crystal  system  functional  remark  solute binding energy relative to an interstitial site in bulk Cu, negative if bound [eV]
sigma-5 (310)[001] symmetric tilt grain boundary in fcc Cu with B impurity  replacing copper 2.1 Å from the grain-boundary plane, one solute atom for every 0.81 nm²  r2SCAN meta-GGA  this method missed its lab check  -0.38